Computed values

- Si(100)-(2×1):H with one H per dimer atom, etch step (*Si)2(*SiH)Si• + NF3(g) → (*Si)2(*SiH)SiF + NF2(g) (the dangling bond taking F from NF3), lateral cell size: 1.18 nm²: r2SCAN+rVV10 Si-F distance at the transition state (a bond that the reaction forms) 2.59 Å, F-N distance at the transition state (a bond that the reaction breaks) 1.53 Å, lower bound on the transition state's imaginary frequency 424 cm-1